MnF2 in Fm-3m by r²SCAN+U -> magnetic moment 0.00 μB per atom